Simulation summary

Within DFT (LDA), Mn substituting for Al at the Σ5 (210)[001] symmetric tilt grain boundary in CsCl-type NiAl (2.73 solute atoms per nm²) is found to have a m_Mn, magnetic moment of the Mn solute of 3.21 μB.

substitutional Mn (Si site) at the (111) twin boundary of NiSi in the MnP structure (solute coverage of 0.88 nm⁻²) was studied in DFT (PBEsol) (remark: the solute's site lies off the boundary plane), where its m_Mn, magnetic moment of the Mn solute equals 3.49 μB.

Within DFT (LDA), Mn_Sc at the Σ3 (112)[1-10] STGB in L1₂ Al3Sc (solute coverage of 1.22 nm⁻²) is found to have a m_Mn, magnetic moment of the Mn solute of 1.89 μB.